First-principles data

Q: What does transition-state theory on r²SCAN+rVV10 give for the reaction Hf(NEtMe)4 → HfC12H32N4(H)* (in which the surface's O-H bond parts, with what it took from the surface in brackets; Hf(NEtMe)4 = tetrakis(ethylmethylamido)hafnium) at a full inhibitor layer of butanethiol (bound by BuSH + OH* → C4H9S* + H2O; 3.3 per nm²) on OH-terminated amorphous HfO₂ (6.7 OH nm⁻²) (at a gas pressure of 10 Pa, in a 1.19 nm² simulation cell) (remark: not checked against measurements; from a constrained structure, not a true saddle; one patch of a glass that a learned potential made; the product can fall back, so it assumes a further step that takes 1 s; the top may be a constrained point on the way into the layer; with estimated vibrations)?
A: The common logarithm of the net per-site reaction rate in s⁻¹ at 250 °C, competition from other reactions ignored is -5.3 and the common logarithm of the net per-site reaction rate in s⁻¹ at 350 °C, competition from other reactions ignored is -7.4.

Task: estimate the r²SCAN+rVV10 result for the reaction Hf(OtBu)4 → Hf(OtBu)3* + OtBu* (Hf(OtBu)4 = tetrakis(tert-butoxo)hafnium) on bare amorphous Al₂O₃ substrate (in-plane cell area 1.11 nm²) (remark: one patch of a glass that a learned potential made).
Answer: length of the new Hf-O bond in the product 2.05 Å and length of the new O-Al bond in the product 1.91 Å

Q: What does r²SCAN+rVV10 give for the reaction Ru(tmm)(CO)3 → Ru(CO)3* + tmm* (Ru(tmm)(CO)3 = tricarbonyl(trimethylenemethane)ruthenium) at a full inhibitor layer of butanoic acid (bound by nPrCOOH → C4H7O2* + ½ H2; 6.1 per nm²), less one molecule per cell, on clean copper (111) surface (in-plane cell area 1.48 nm²) (remark: not checked against measurements; the inhibitors move aside, over an unknown barrier)?
A: The ΔE, separated reactants → adsorbed products is 0.81 eV.

Q: What does r²SCAN+rVV10 give for H2 adsorbed on Si(100)-(2×1), with one H on each dimer atom, carrying the product of Si-H* + Ru(dmpd)2 → Si-Ru(dmpd)* + Hdmpd (with further changes of bonds) (in-plane cell area 1.18 nm²) (remark: includes a rearrangement of the surface; the precursor's own reaction is doubtful)?
A: The adsorption-induced change in cell dipole moment, positive with the positive end outward is -0.13 e Å, the zero-point energy (ZPE) contribution to the adsorption energy is 0.17 eV and the adsorption entropy from harmonic vibrational frequencies at 250 °C and 1 bar is -125 J/(mol K).

Q: What does RPBE//r²SCAN+rVV10 give for the reaction C4H10N* + H2 → BuNH2 + H* at a full inhibitor layer of butylamine (bound by BuNH2 → C4H10N* + ½ H2; 6.1 per nm²) on clean tungsten (110) surface (in-plane cell area 1.48 nm²) (remark: r2SCAN+rVV10 missed its lab check on layers' densities and losses; a higher saddle may lie on the way)?
A: The TS energy relative to separated reactants is 0.71 eV and the max ΔE‡ from a minimum on the path is 1.70 eV.

Q: What does transition-state theory on ωB97M-V//r²SCAN+rVV10 give for the reaction Co(C5H5)* + H2 → CoH* + CpH on methylated amorphous SiO2 (a model of SiOCH), with 2.8 Si-CH3 and 1.4 OH per nm², carrying the product of O-H* + CoCp2 → O-Co(C5H5)* + CpH (at a gas pressure of 10 Pa, in a 1.45 nm² simulation cell) (remark: not checked against measurements; one patch of a glass that a learned potential made; the precursor's own reaction is doubtful; the slab may have a lower form)?
A: The Arrhenius activation energy for desorption of the gaseous product at 250 °C is 0.91 eV and the log10(k_des/s⁻¹) of the gaseous product at 250 °C is 9.4.

Q: What does transition-state theory on optB88-vdW//r²SCAN+rVV10 give for the reaction Mo(cht)(CO)3 → C10H7MoO3* + H* (by C-H scission, on the surface's metal atoms; Mo(cht)(CO)3 = tricarbonyl(cycloheptatriene)molybdenum) at a full inhibitor layer of pyridine (bound by pyridine → C5H4N* + ½ H2; 4.5 per nm²) on bare TiN(100) surface (at a gas pressure of 10 Pa, in a 1.78 nm² simulation cell) (remark: not checked against measurements; a higher saddle may lie on the way; with estimated vibrations)?
A: The lg of the reactive collision probability at the surface at 250 °C is -31.3.

Q: What does transition-state theory on rev-vdW-DF2//r²SCAN+rVV10 give for the reaction Mo(CO)6 → Mo(CO)5* + CO* at a full inhibitor layer of ethanethiol (bound by EtSH → C2H5S* + ½ H2; 5.9 per nm²), less one molecule per cell, on clean molybdenum (110) surface (at a gas pressure of 10 Pa, in a 1.54 nm² simulation cell) (remark: not checked against measurements; from a constrained structure, not a true saddle; the inhibitors move aside, over an unknown barrier; the top may be a constrained point on the way into the layer; with estimated vibrations)?
A: The lg(k/s⁻¹) for the reaction starting from the adsorbed state, 250 °C is -2.3.

Q: What does transition-state theory on rev-vdW-DF2//r²SCAN+rVV10 give for the reaction Hf(NEtMe)4 → C12H31HfN4* + H* (by C-H scission; Hf(NEtMe)4 = tetrakis(ethylmethylamido)hafnium) on clean NiSi(010) facet (space group No. 62 in the Pnma setting, shortest lattice vector b) (at a gas pressure of 10 Pa, in a 2.26 nm² simulation cell) (remark: this method missed its lab check on sticking probabilities; the slab has a lower form; with estimated vibrations)?
A: The Arrhenius E_a of the reaction from the adsorbed state at 250 °C is 0.97 eV, the lg(k/s⁻¹) for the reaction starting from the adsorbed state, 250 °C is 3.8, the decadic logarithm of the reverse reaction rate constant, k in s⁻¹, at 250 °C is 9.1 and the lg of the reactive collision probability at the surface at 250 °C is 0.0.

Q: What does optB88-vdW//r²SCAN+rVV10 give for the reaction Ru(EtCp)2 → C14H17Ru* + H* (by C-H scission, on the surface's metal atoms; Ru(EtCp)2 = bis(ethylcyclopentadienyl)ruthenium) at a full inhibitor layer of aniline (bound by aniline + OH* → C6H6N* + H2O; 3.8 per nm²), less one molecule per cell, on disordered RuO₂/Ru(0001) with 3.8 OH nm⁻², a stand-in for ruthenium's native oxide (in-plane cell area 1.57 nm²) (remark: not checked against measurements; its electronic state is in doubt; one patch of a glass that a learned potential made; other bonds change too; the inhibitors move aside, over an unknown barrier)?
A: The TS energy relative to separated reactants is -0.35 eV, the activation energy from the adsorbed state is 1.20 eV, the shift of the transition-state energy by the inhibitor, inhibited less uninhibited surface, each at its best site is 0.17 eV and the ΔE, separated reactants → adsorbed products is -0.92 eV.

Q: What does transition-state theory on optB88-vdW//r²SCAN+rVV10 give for bis(1-dimethylamino-2-propoxo)copper adsorbed on clean ruthenium (0001) surface (in-plane cell area 1.57 nm²) (remark: not checked against measurements; the adsorbed molecule has a nearly broken bond)?
A: The k_B T² d ln k_des/dT for molecular desorption at 250 °C is 4.13 eV, the 150 °C rate constant for desorption as the intact molecule, as log10(k/s⁻¹) is -29.9, the 250 °C rate constant for desorption as the intact molecule, as log10(k/s⁻¹) is -20.5, the 350 °C rate constant for desorption as the intact molecule, as log10(k/s⁻¹) is -14.1 and the 450 °C rate constant for desorption as the intact molecule, as log10(k/s⁻¹) is -9.6.

Q: What does r²SCAN+rVV10 give for the reaction O-H* + Ru(EtCp)2 → O-Ru(EtCp)* + EtCpH (Ru(EtCp)2 = bis(ethylcyclopentadienyl)ruthenium) at a full inhibitor layer of (dimethylamino)trimethylsilane (bound by SiMe3(NMe2) + H* → SiC3H9* + C2H7N; 2.8 per nm²), less one molecule per cell, on hydroxylated (0001) face of hexagonal wurtzite ZnO with OH in bridging positions at 5.6 groups per nm² (in-plane cell area 1.44 nm²) (remark: not checked against measurements; an unconfirmed saddle; the polar slab has an unscreened field)?
A: The TS energy relative to separated reactants is 1.43 eV, the activation energy from the adsorbed state is 2.46 eV and the shift of the transition-state energy by the inhibitor, inhibited less uninhibited surface, each at its best site is 0.67 eV.

Task: estimate the transition-state theory on r²SCAN+rVV10 result for the reaction [C6H5N]H* + Hf(NMe2)4 → [C6H5N]Hf(NMe2)3* + HNMe2 (Hf(NMe2)4 = tetrakis(dimethylamido)hafnium) at a full inhibitor layer of aniline (bound by aniline → C6H6N* + ½ H2; 3.4 per nm²) on bare WC(0001) with W termination (at a gas pressure of 10 Pa, in a 0.88 nm² simulation cell) (remark: not checked against measurements; the layer has a lower form; with estimated vibrations).
Answer: decadic logarithm of the reverse reaction rate constant, k in s⁻¹, at 250 °C 3.7, Arrhenius activation energy for desorption of the gaseous product at 250 °C 0.82 eV, base-10 logarithm of the Arrhenius A factor for release of the gaseous product from the surface, in s⁻¹, at 250 °C 18.4, log10(k_des/s⁻¹) of the gaseous product at 250 °C 10.6 and lg of the reactive collision probability at the surface at 250 °C -5.0

Task: estimate the transition-state theory on r²SCAN+rVV10 (no better than guessing on published processes) result for the initial uptake of TiI4 with no inhibitor on bare Cu(111) versus amorphous SiO2 with 4.1 OH per nm² (precursor at 10 Pa) (remark: this method missed its lab check on sticking probabilities; first steps on ideal surfaces, not a film's selectivity; one patch of a glass that a learned potential made; the slab has a lower form; this approach missed its lab check on selectivity; uptake on Cu(111) may be too high; uptake on SiO2 may be too low).
Answer: log10 of the ratio of the uptake rate on Cu(111) to that on SiO₂ at 250 °C 2.6, log10 of the ratio of the uptake rate on Cu(111) to that on SiO₂ at 400 °C 3.3 and log10 of the ratio of the uptake rate on Cu(111) to that on SiO₂ at 550 °C 3.7

Task: estimate the RPBE//r²SCAN+rVV10 result for the reaction C5H7O2* + H2O → Hacac + OH* at a full inhibitor layer of acetylacetone (enol) (bound by Hacac → C5H7O2* + ½ H2; 2.7 per nm²) on clean cobalt (0001) surface (in-plane cell area 1.47 nm²) (remark: r2SCAN+rVV10 missed its lab check on layers' densities and losses; a higher saddle may lie on the way).
Answer: activation energy from the adsorbed state 1.12 eV and TS energy relative to separated reactants 1.19 eV

Task: estimate the transition-state theory on rev-vdW-DF2//r²SCAN+rVV10 result for the reaction MoF6 → MoF5* + F* on bare NiAl(110) surface (at a gas pressure of 10 Pa, in a 0.92 nm² simulation cell) (remark: this method missed its lab check on sticking probabilities; a higher saddle may lie on the way; a lower path may exist; other bonds change too).
Answer: decadic logarithm of the reverse reaction rate constant, k in s⁻¹, at 250 °C 8.1 and lg of the reactive collision probability at the surface at 250 °C 0.0

Q: What does transition-state theory on optB88-vdW//r²SCAN+rVV10 give for H2O adsorbed on a full inhibitor layer of aniline (bound by aniline → C6H6N* + H*; 4.5 per nm²) on bare C54-TiSi2(001) (1.57 nm² cell) (remark: r2SCAN+rVV10 missed its lab check on layers' densities and losses; the slab has a lower form)?
A: The k_B T² d ln k_des/dT for molecular desorption at 250 °C is 0.70 eV, the 150 °C rate constant for desorption as the intact molecule, as log10(k/s⁻¹) is 7.9, the 250 °C rate constant for desorption as the intact molecule, as log10(k/s⁻¹) is 9.6, the 350 °C rate constant for desorption as the intact molecule, as log10(k/s⁻¹) is 10.6 and the 450 °C rate constant for desorption as the intact molecule, as log10(k/s⁻¹) is 11.4.

Task: estimate the optB88-vdW//r²SCAN+rVV10 result for (1-ethyl-1,4-cyclohexadiene)(ethylbenzene)ruthenium adsorbed on amorphous MoO₃ with 4.1 OH/nm² (model of the native oxide on Mo) (in-plane cell area 1.46 nm²) (remark: not checked against measurements; one patch of a glass that a learned potential made).
Answer: molecular adsorption energy (negative if bound) -2.38 eV

Q: What does r²SCAN+rVV10 give for the reaction Ru(C5H5)(CO)2* + H2 → RuH(CO)2* + CpH on product state of O-H* + RuCpEt(CO)2 → O-Ru(C₅H₅)(CO)₂* + C₂H₆ on amorphous TiO₂ with 4.1 OH per nm² (in-plane cell area 1.46 nm²) (remark: not checked against measurements; one patch of a glass that a learned potential made)?
A: The activation energy from the adsorbed state is 2.34 eV, the TS energy relative to separated reactants is 2.25 eV, the ΔE, separated reactants → adsorbed products is 0.60 eV, the ΔE, separated reactants → separated products is 2.58 eV and the byproduct desorption energy, E_des is 1.97 eV.

Q: What does transition-state theory on rev-vdW-DF2//r²SCAN+rVV10 give for the reaction Mo(CO)3(cht·H)* + H2 → MoH(CO)3* + cht·H2 on amorphous WO3 with 4.1 OH per nm² (a model of tungsten's native oxide), carrying the product of O-H* + Mo(cht)(CO)3 → O-Mo(CO)3(cht·H)* (at a gas pressure of 10 Pa, in a 1.46 nm² simulation cell) (remark: not checked against measurements; one patch of a glass that a learned potential made; other bonds change too; the precursor's own reaction is doubtful)?
A: The Arrhenius activation energy for desorption of the gaseous product at 250 °C is 0.74 eV and the log10(k_des/s⁻¹) of the gaseous product at 250 °C is 11.4.

Task: estimate the transition-state theory on optB88-vdW//r²SCAN+rVV10 result for the reaction Ru(C5H5)* + H2 → RuH(C5H5)* + H* (with that H on an atom that held the fragment) on β-Si3N4(0001) with 6.0 OH and 6.0 NH per nm², carrying the product of O-H* + RuCp2 → O-Ru(C5H5)* + CpH (at a gas pressure of 10 Pa, in a 1.50 nm² simulation cell) (remark: not checked against measurements; a higher saddle may lie on the way; an unconfirmed saddle; from a constrained structure, not a true saddle; the slab has a lower form).
Answer: Arrhenius E_a of the reaction from the adsorbed state at 250 °C 1.01 eV, lg(k/s⁻¹) for the reaction starting from the adsorbed state, 250 °C 3.0, decadic logarithm of the reverse reaction rate constant, k in s⁻¹, at 250 °C 8.7 and log10 of the one-way (forward) rate per site in s⁻¹ at 250 °C, with no reverse reaction -3.7